Relaxed structures from a DFT study of As on Se's site at the Se core of the 30° Shockley partial in ZnSe (F-43m)

They can include metastable forms and reference structures, such as a clean host or a free molecule. Learned potentials proposed many of the starting structures, and made any amorphous part.

The defect in the dipole's cell (AsSe287Zn288, charge -1), relaxed in r2SCAN:
576
Lattice="21.4935 -19.6491 0.9503 20.2659 19.6491 -1.1305 0 0 16.0278" pbc="T T T"
Se 11.005 9.378 -0.539
Zn 27.24 10.268 -0.522
Se 27.238 12.692 -0.484
Se 15.687 6.111 -0.383
Se 22.667 6.136 -0.351
Zn 24.955 6.98 -0.413
Se 17.986 9.386 -0.38
Se 24.939 9.417 -0.431
Zn 13.329 10.175 -0.44
Zn 20.299 10.209 -0.377
Se 13.354 12.656 -0.437
Se 20.313 12.663 -0.355
Zn 15.685 13.457 -0.365
Zn 22.631 13.501 -0.387
Zn 22.72 3.688 -0.269
Zn 17.994 6.921 -0.346
Se 22.664 15.947 -0.319
Zn 18.074 16.756 -0.271
Se 25.252 -0.424 -0.067
Zn 20.611 0.404 -0.09
Zn 27.491 0.467 -0.09
Se 16.166 -3.711 0.145
Se 23.119 -3.682 0.097
Zn 18.429 -2.852 0.082
Zn 25.422 -2.883 0.124
Zn 13.744 0.359 0.061
Se 30.203 -3.629 0.233
Se 13.922 -6.971 0.331
Se 27.864 -6.951 0.25
Zn 30.185 -6.136 0.325
Zn 11.556 -2.847 0.305
Zn 9.296 -6.137 0.544
Se 9.272 -3.727 0.612
Zn 32.553 -2.919 0.572
Se 37.228 -3.724 0.659
Zn 4.727 -2.851 0.747
Se 39.684 -0.43 0.805
Se 4.796 -0.402 0.851
Se 32.767 -0.42 0.852
Zn 37.41 0.413 0.855
Zn 2.536 0.428 0.952
Zn 9.417 0.267 1.055
Se 37.579 2.861 1.058
Zn 5.126 3.672 1.193
Zn 33.082 3.797 1.201
Se 33.067 6.209 1.27
Zn 30.742 0.671 1.401
Se 9.822 2.761 1.369
Zn 7.523 6.889 1.4
Se 30.754 3.035 1.451
Se 12.164 6.05 1.531
Zn 28.41 7.034 1.458
Se 28.405 9.453 1.469
Zn 26.089 13.517 1.533
Zn 12.193 3.525 1.59
Se 26.132 6.161 1.588
Zn 14.478 6.877 1.61
Se 14.492 9.362 1.57
Se 21.469 9.403 1.625
Zn 16.81 10.178 1.621
Zn 23.775 10.235 1.58
Se 16.837 12.648 1.638
Se 23.775 12.675 1.608
Se 16.972 2.867 1.716
Se 23.901 2.859 1.744
Zn 19.246 3.679 1.743
Zn 26.157 3.727 1.662
Se 19.194 6.137 1.662
Zn 21.49 6.954 1.651
Zn 19.161 13.474 1.654
Se 19.208 15.932 1.724
Zn 21.539 16.775 1.699
Se 21.793 -0.417 1.937
Se 28.712 -0.409 1.939
Zn 17.082 0.372 1.918
Zn 24.062 0.414 1.919
As 14.887 -0.411 1.984
Se 24.249 -16.767 2.106
Zn 19.64 -15.946 2.133
Se 19.624 -3.679 2.098
Se 26.64 -3.676 2.148
Zn 21.915 -2.868 2.086
Zn 14.964 -2.764 2.126
Se 19.702 -13.497 2.207
Se 26.66 -13.505 2.224
Zn 22.028 -12.672 2.189
Se 22.042 -10.216 2.211
Zn 17.417 -9.385 2.248
Zn 24.364 -9.409 2.227
Se 17.385 -6.953 2.228
Se 24.355 -6.945 2.192
Zn 26.673 -6.153 2.237
Zn 19.682 -6.121 2.179
Zn 28.959 -2.898 2.192
Zn 15.125 -12.639 2.292
Se 29.018 -10.264 2.317
Se 15.105 -10.213 2.327
Se 31.352 -6.955 2.348
Zn 12.745 -6.131 2.335
Se 12.706 -3.732 2.287
Zn 31.338 -9.45 2.401
Zn 10.458 -9.386 2.481
Se 10.44 -6.972 2.53
Zn 33.687 -6.187 2.512
Se 33.732 -3.702 2.578
Zn 8.142 -2.821 2.627
Se 5.828 -3.706 2.734
Zn 36.086 -2.907 2.666
Se 36.23 -0.438 2.844
Zn 40.856 0.416 2.818
Se 1.373 -0.415 2.947
Zn 6.016 0.366 2.857
Zn 33.989 0.462 2.878
Se 8.221 -0.463 2.975
Zn 36.476 3.717 3.074
Se 6.262 2.841 3.196
Se 34.149 2.887 3.183
Zn 31.911 7.029 3.292
Zn 8.673 3.492 3.386
Se 8.672 6.031 3.407
Se 29.591 6.236 3.448
Zn 29.553 3.83 3.471
Zn 10.991 6.869 3.513
Se 11.002 9.369 3.466
Zn 27.239 10.266 3.486
Se 27.236 12.689 3.523
Se 13.414 2.814 3.64
Se 15.685 6.104 3.623
Zn 24.954 6.979 3.596
Se 17.986 9.384 3.628
Se 24.938 9.416 3.578
Zn 13.326 10.171 3.564
Zn 20.298 10.208 3.63
Se 13.352 12.653 3.57
Zn 15.683 13.456 3.641
Zn 22.631 13.5 3.621
Se 27.336 2.89 3.671
Zn 15.711 3.62 3.676
Zn 22.718 3.687 3.74
Se 22.666 6.135 3.657
Zn 17.991 6.918 3.656
Se 20.313 12.663 3.653
Se 22.665 15.947 3.692
Zn 18.073 16.756 3.735
Se 20.443 2.854 3.76
Se 11.437 -0.499 3.888
Se 18.35 -0.416 3.945
Se 25.253 -0.425 3.941
Zn 13.69 0.283 3.899
Zn 20.609 0.401 3.935
Zn 27.491 0.466 3.917
Se 20.767 -16.779 4.127
Zn 23.107 -15.95 4.112
Se 16.149 -3.698 4.141
Se 23.12 -3.683 4.102
Zn 18.423 -2.854 4.093
Zn 25.423 -2.884 4.13
Se 23.172 -13.491 4.189
Zn 18.567 -12.665 4.219
Zn 25.508 -12.687 4.221
Se 18.569 -10.221 4.246
Se 25.528 -10.217 4.236
Zn 20.883 -9.397 4.214
Se 20.861 -6.947 4.185
Zn 16.215 -6.115 4.236
Zn 23.17 -6.14 4.188
Se 30.203 -3.628 4.239
Se 16.247 -13.494 4.283
Zn 13.944 -9.385 4.34
Zn 27.86 -9.428 4.302
Se 13.917 -6.965 4.332
Se 27.863 -6.944 4.255
Zn 30.185 -6.134 4.332
Zn 11.574 -2.834 4.308
Se 11.628 -10.202 4.467
Zn 9.289 -6.125 4.552
Se 9.273 -3.721 4.612
Zn 32.553 -2.918 4.58
Se 37.228 -3.724 4.665
Zn 4.728 -2.851 4.758
Se 39.684 -0.431 4.81
Se 4.803 -0.402 4.875
Se 32.767 -0.419 4.86
Zn 37.41 0.413 4.861
Zn 2.542 0.425 4.963
Se 37.58 2.861 5.065
Zn 5.114 3.676 5.184
Zn 33.081 3.797 5.209
Se 33.066 6.21 5.277
Zn 30.742 0.671 5.408
Se 9.892 2.769 5.447
Zn 7.516 6.905 5.374
Se 30.754 3.035 5.458
Se 12.178 6.101 5.545
Zn 28.411 7.036 5.465
Se 28.409 9.455 5.476
Zn 26.094 13.521 5.539
Zn 12.203 3.611 5.582
Se 26.133 6.161 5.595
Zn 14.498 6.896 5.611
Se 14.497 9.375 5.578
Se 21.466 9.396 5.632
Zn 16.816 10.185 5.627
Zn 23.772 10.234 5.587
Se 16.838 12.652 5.645
Se 23.778 12.676 5.615
Se 16.942 2.842 5.717
Zn 19.232 3.657 5.742
Zn 26.159 3.728 5.669
Se 19.181 6.119 5.668
Zn 21.48 6.944 5.657
Zn 19.162 13.475 5.661
Se 19.207 15.933 5.73
Zn 21.536 16.776 5.706
Zn 10.279 0.271 5.789
Se 23.902 2.858 5.752
Se 28.712 -0.408 5.946
Zn 17.134 0.381 5.913
Zn 24.071 0.414 5.929
Se 14.871 -0.432 6.003
Se 21.803 -0.422 5.951
Se 24.243 -16.768 6.113
Zn 19.642 -15.947 6.139
Se 19.631 -3.686 6.102
Zn 14.994 -2.861 6.143
Zn 21.922 -2.872 6.093
Se 19.703 -13.497 6.214
Se 26.656 -13.501 6.225
Zn 22.029 -12.673 6.196
Se 22.043 -10.217 6.217
Zn 24.365 -9.411 6.235
Se 17.388 -6.956 6.235
Se 24.355 -6.946 6.2
Zn 26.674 -6.155 6.247
Zn 19.687 -6.128 6.187
Se 26.641 -3.678 6.156
Zn 28.959 -2.897 6.2
Zn 15.124 -12.639 6.298
Se 29.016 -10.255 6.315
Se 15.105 -10.213 6.333
Zn 17.417 -9.39 6.255
Zn 12.758 -6.139 6.345
Se 12.719 -3.727 6.299
Zn 31.34 -9.452 6.405
Se 31.352 -6.956 6.354
Zn 10.462 -9.384 6.486
Se 10.449 -6.968 6.532
Zn 33.688 -6.187 6.519
Se 33.732 -3.702 6.585
Zn 8.171 -2.854 6.644
Se 5.843 -3.697 6.742
Zn 36.087 -2.908 6.672
Zn 40.851 0.417 6.824
Se 8.209 -0.438 6.92
Se 36.231 -0.439 6.851
Zn 5.983 0.441 6.874
Zn 33.99 0.462 6.885
Se 1.366 -0.414 6.953
Zn 36.477 3.717 7.08
Se 6.27 2.885 7.195
Se 34.15 2.887 7.19
Zn 31.911 7.031 7.299
Zn 8.673 3.62 7.372
Se 8.662 6.106 7.403
Zn 29.553 3.832 7.478
Se 29.591 6.237 7.456
Zn 10.998 6.886 7.533
Se 11.004 9.381 7.478
Zn 27.239 10.266 7.492
Se 27.238 12.691 7.53
Se 13.438 2.829 7.637
Se 15.687 6.107 7.632
Zn 24.952 6.978 7.601
Se 17.986 9.382 7.634
Se 24.938 9.415 7.584
Zn 13.329 10.175 7.574
Zn 20.298 10.206 7.637
Se 13.354 12.656 7.578
Zn 15.684 13.457 7.65
Zn 22.63 13.499 7.628
Se 27.336 2.891 7.679
Zn 15.743 3.635 7.704
Zn 22.715 3.684 7.744
Se 22.663 6.132 7.663
Zn 17.995 6.918 7.665
Se 20.312 12.661 7.659
Se 22.664 15.946 7.696
Zn 18.074 16.756 7.743
Se 20.435 2.852 7.765
Se 18.333 -0.421 7.945
Zn 20.605 0.402 7.931
Zn 27.494 0.467 7.926
Se 11.452 -0.463 7.958
Se 25.256 -0.425 7.951
Zn 13.704 0.382 7.982
Se 20.767 -16.779 8.135
Zn 23.107 -15.95 8.122
Se 23.123 -3.685 8.11
Zn 18.449 -2.866 8.097
Zn 25.426 -2.884 8.138
Se 23.174 -13.491 8.196
Zn 18.567 -12.666 8.226
Zn 25.513 -12.691 8.23
Se 25.53 -10.221 8.244
Zn 20.884 -9.4 8.221
Se 20.864 -6.95 8.193
Zn 16.219 -6.127 8.239
Zn 23.173 -6.142 8.195
Se 16.166 -3.696 8.16
Se 30.203 -3.629 8.246
Se 16.247 -13.493 8.289
Se 18.57 -10.222 8.254
Zn 13.946 -9.389 8.348
Zn 27.863 -9.438 8.313
Se 13.922 -6.967 8.343
Se 27.865 -6.951 8.263
Zn 30.185 -6.135 8.338
Zn 11.555 -2.865 8.297
Se 11.628 -10.199 8.475
Zn 9.296 -6.142 8.555
Se 9.275 -3.73 8.628
Zn 32.553 -2.918 8.586
Se 37.228 -3.724 8.673
Zn 4.727 -2.851 8.761
Se 39.684 -0.431 8.818
Se 4.798 -0.402 8.867
Se 32.768 -0.419 8.866
Zn 37.41 0.413 8.868
Zn 2.537 0.427 8.966
Zn 9.398 0.277 9.081
Se 37.579 2.86 9.071
Zn 5.123 3.673 9.208
Zn 33.083 3.798 9.215
Se 33.068 6.211 9.284
Zn 30.744 0.672 9.415
Se 9.815 2.764 9.384
Zn 7.519 6.892 9.416
Se 30.755 3.036 9.465
Se 12.162 6.045 9.549
Zn 28.41 7.037 9.472
Se 28.409 9.457 9.483
Zn 26.087 13.514 9.548
Zn 12.178 3.527 9.606
Se 26.132 6.161 9.601
Zn 14.478 6.873 9.624
Se 14.49 9.358 9.584
Se 21.465 9.394 9.639
Zn 16.809 10.175 9.635
Zn 23.771 10.23 9.595
Se 23.773 12.671 9.622
Se 16.952 2.845 9.735
Zn 26.156 3.728 9.676
Se 19.183 6.119 9.676
Zn 21.483 6.943 9.665
Se 16.836 12.645 9.652
Zn 19.16 13.472 9.668
Se 19.207 15.93 9.737
Zn 21.538 16.774 9.713
Se 23.899 2.858 9.758
Zn 19.243 3.66 9.757
Zn 17.149 0.39 9.932
Zn 24.063 0.413 9.933
Se 14.883 -0.429 9.991
Se 21.791 -0.421 9.951
Se 28.715 -0.408 9.954
Se 24.248 -16.767 10.121
Zn 19.641 -15.948 10.146
Se 19.633 -3.685 10.112
Zn 21.927 -2.872 10.1
Se 19.703 -13.499 10.22
Se 26.658 -13.504 10.239
Zn 22.029 -12.674 10.202
Se 22.044 -10.218 10.224
Zn 24.366 -9.411 10.241
Se 17.388 -6.951 10.242
Se 24.357 -6.947 10.206
Zn 19.69 -6.13 10.194
Se 26.643 -3.677 10.162
Zn 14.981 -2.869 10.153
Zn 28.961 -2.898 10.207
Zn 15.125 -12.638 10.306
Se 29.017 -10.262 10.332
Se 15.106 -10.211 10.342
Zn 17.418 -9.387 10.262
Zn 26.675 -6.154 10.251
Zn 12.756 -6.129 10.349
Se 12.708 -3.716 10.301
Zn 31.336 -9.447 10.416
Se 31.351 -6.953 10.363
Zn 10.462 -9.38 10.495
Se 10.449 -6.963 10.543
Zn 33.687 -6.186 10.526
Se 33.732 -3.701 10.592
Zn 8.14 -2.825 10.642
Se 5.828 -3.709 10.748
Zn 36.086 -2.907 10.68
Zn 40.854 0.416 10.831
Se 36.23 -0.438 10.858
Zn 6.01 0.367 10.878
Zn 33.989 0.462 10.892
Se 8.215 -0.466 11
Se 1.37 -0.416 10.959
Zn 36.477 3.716 11.087
Se 6.261 2.841 11.211
Se 34.15 2.887 11.197
Zn 31.912 7.032 11.305
Zn 8.669 3.495 11.406
Se 8.669 6.032 11.421
Zn 29.553 3.832 11.484
Se 29.592 6.238 11.462
Zn 10.987 6.87 11.53
Se 11.001 9.368 11.479
Zn 27.24 10.266 11.5
Se 27.239 12.69 11.537
Se 13.428 2.796 11.647
Se 15.684 6.099 11.637
Zn 24.953 6.978 11.609
Se 17.985 9.379 11.641
Se 24.938 9.415 11.591
Zn 13.325 10.17 11.578
Zn 20.297 10.205 11.644
Se 13.351 12.652 11.583
Zn 22.63 13.498 11.635
Se 27.336 2.891 11.684
Zn 15.724 3.624 11.72
Se 22.664 6.132 11.671
Zn 17.992 6.914 11.673
Se 20.312 12.66 11.666
Zn 15.682 13.455 11.655
Se 22.663 15.945 11.705
Zn 18.072 16.755 11.749
Se 20.438 2.852 11.776
Zn 22.717 3.684 11.754
Se 11.437 -0.508 11.863
Zn 20.602 0.402 11.939
Zn 27.494 0.467 11.929
Se 18.328 -0.418 11.956
Se 25.256 -0.425 11.952
Zn 13.655 0.313 11.999
Se 20.766 -16.78 12.142
Zn 23.106 -15.95 12.127
Se 23.124 -3.685 12.117
Zn 18.443 -2.864 12.107
Zn 25.427 -2.885 12.144
Se 23.171 -13.491 12.204
Zn 18.569 -12.668 12.232
Zn 25.507 -12.687 12.237
Zn 20.885 -9.4 12.228
Se 20.866 -6.95 12.2
Zn 16.217 -6.12 12.248
Zn 23.174 -6.142 12.202
Se 16.158 -3.687 12.166
Se 16.247 -13.494 12.296
Se 18.572 -10.224 12.257
Se 25.528 -10.217 12.251
Zn 27.859 -9.428 12.318
Se 13.918 -6.959 12.349
Se 27.863 -6.944 12.271
Zn 30.185 -6.133 12.347
Se 30.203 -3.627 12.254
Zn 11.572 -2.837 12.347
Zn 13.946 -9.382 12.355
Se 11.629 -10.198 12.481
Zn 9.292 -6.125 12.569
Se 9.274 -3.721 12.627
Zn 32.554 -2.917 12.594
Se 37.227 -3.725 12.679
Zn 4.725 -2.852 12.772
Se 39.683 -0.431 12.824
Se 4.795 -0.404 12.889
Se 32.768 -0.419 12.873
Zn 37.409 0.413 12.875
Zn 2.535 0.426 12.977
Se 37.58 2.86 13.079
Zn 5.113 3.676 13.201
Zn 33.081 3.797 13.222
Se 33.067 6.21 13.29
Zn 30.742 0.671 13.422
Zn 7.515 6.903 13.392
Se 9.898 2.764 13.454
Se 30.753 3.035 13.471
Zn 28.412 7.037 13.479
Se 28.41 9.456 13.49
Zn 12.213 3.6 13.614
Se 12.18 6.092 13.55
Se 26.134 6.162 13.608
Zn 14.498 6.895 13.631
Se 14.497 9.374 13.59
Se 21.466 9.396 13.645
Zn 16.815 10.184 13.641
Zn 23.772 10.234 13.601
Se 23.778 12.676 13.629
Zn 26.094 13.521 13.553
Se 16.946 2.844 13.744
Zn 26.159 3.729 13.682
Se 19.182 6.12 13.684
Zn 21.481 6.945 13.673
Se 16.838 12.651 13.658
Zn 19.161 13.475 13.674
Se 19.206 15.932 13.744
Zn 21.535 16.776 13.72
Zn 10.291 0.266 13.794
Se 23.903 2.859 13.764
Zn 19.236 3.66 13.769
Zn 24.069 0.414 13.936
Se 14.87 -0.424 13.996
Se 21.801 -0.42 13.95
Se 28.712 -0.408 13.96
Zn 17.136 0.384 13.958
Se 24.242 -16.768 14.127
Se 19.632 -3.684 14.117
Zn 21.923 -2.871 14.105
Zn 19.642 -15.947 14.154
Se 19.703 -13.497 14.229
Se 26.655 -13.502 14.24
Zn 22.029 -12.673 14.211
Se 22.043 -10.217 14.233
Se 17.391 -6.96 14.24
Se 24.356 -6.946 14.216
Zn 19.688 -6.127 14.199
Se 26.641 -3.677 14.171
Zn 14.994 -2.853 14.186
Zn 28.959 -2.897 14.214
Zn 15.124 -12.639 14.311
Se 29.016 -10.256 14.33
Se 15.105 -10.213 14.346
Zn 17.419 -9.393 14.265
Zn 24.365 -9.41 14.251
Zn 26.674 -6.154 14.262
Se 12.72 -3.723 14.323
Zn 31.34 -9.452 14.42
Se 31.352 -6.956 14.369
Zn 12.759 -6.135 14.369
Zn 10.463 -9.382 14.502
Se 10.45 -6.966 14.548
Zn 33.688 -6.188 14.533
Se 33.732 -3.702 14.599
Zn 36.086 -2.908 14.687
Zn 8.167 -2.847 14.662
Se 5.841 -3.698 14.755
Zn 40.849 0.417 14.839
Se 8.205 -0.434 14.918
Se 36.231 -0.439 14.865
Zn 5.981 0.439 14.885
Zn 33.99 0.462 14.899
Se 1.364 -0.414 14.967
Zn 36.476 3.717 15.094
Se 6.273 2.883 15.208
Se 34.149 2.887 15.204
Zn 31.911 7.03 15.313
Zn 8.681 3.611 15.389
Se 8.666 6.1 15.415
Zn 29.553 3.83 15.491
Se 29.591 6.236 15.469
Zn 11.003 6.88 15.544
Se 13.435 2.822 15.64
Se 27.336 2.891 15.692
Zn 15.734 3.634 15.741
Se 20.444 2.858 15.781
Se 11.452 -0.453 15.934
Se 18.351 -0.411 15.959
Se 20.766 -16.779 16.15
Zn 23.107 -15.949 16.137
Se 23.174 -13.49 16.211
Zn 18.567 -12.664 16.24
Zn 25.513 -12.691 16.245
Zn 20.882 -9.397 16.236
Se 20.861 -6.947 16.208
Zn 16.221 -6.127 16.246
Zn 23.169 -6.139 16.209
Se 16.246 -13.493 16.303
Se 18.568 -10.221 16.267
Se 25.53 -10.22 16.259
Zn 27.863 -9.439 16.328
Zn 13.945 -9.39 16.361
Se 11.627 -10.202 16.489
